Simulation summary

a-Ge₀.₁₃As₀.₄₂Se₀.₄₅; r²SCAN+rVV10 (remark: a learned potential made the glass; this method failed its lab check; its conductivities tend to be low); Allen-Feldman thermal conductivity (100 K): 0.137 W/(m K); Allen-Feldman thermal conductivity (150 K): 0.146 W/(m K); Allen-Feldman thermal conductivity (200 K): 0.150 W/(m K); Allen-Feldman thermal conductivity (250 K): 0.152 W/(m K); Allen-Feldman thermal conductivity (400 K): 0.154 W/(m K); Allen-Feldman thermal conductivity (500 K): 0.155 W/(m K)
a-Sn₀.₅Ge₀.₂₈W₀.₁₇Al₀.₀₅O₂.₁₄₅; r²SCAN+rVV10 (remark: a learned potential made the glass; this method failed its lab check; its conductivities tend to be low); Allen-Feldman thermal conductivity (100 K): 0.359 W/(m K); Allen-Feldman thermal conductivity (150 K): 0.467 W/(m K); Allen-Feldman thermal conductivity (200 K): 0.538 W/(m K); Allen-Feldman thermal conductivity (250 K): 0.587 W/(m K); Allen-Feldman thermal conductivity (400 K): 0.670 W/(m K); Allen-Feldman thermal conductivity (500 K): 0.697 W/(m K)
a-Ge₀.₁₉Se₀.₄₉S₀.₃₂; r²SCAN+rVV10 (remark: a learned potential made the glass; this method failed its lab check; its conductivities tend to be low); Allen-Feldman thermal conductivity (600 K): 0.129 W/(m K)
a-Zr₀.₉₄Al₀.₀₆O₁.₉₇; r²SCAN+rVV10 (remark: a learned potential made the glass; this method failed its lab check; its conductivities tend to be low); Allen-Feldman thermal conductivity (600 K): 1.24 W/(m K)